DFT results

| crystal | symmetry | theory | result |
|---|---|---|---|
| RaMg2TeS2 | #71 | TASK | theoretical lowest direct bandgap 2.965 eV |
| V2InN | #194 | MACE-MPA-0 (machine-learned potential) | C44 33.58 GPa; νH 0.299; polycrystalline longitudinal sound velocity 4.917 km s⁻¹; transverse sound velocity vt of the polycrystalline aggregate 2.631 km s⁻¹; elastic Debye temperature θD 373.0 K |